Calculated properties

When LiTa(BO3)2 in R-3, no. 148 is calculated with HSE06, the calculated smallest direct gap is 5.78 eV.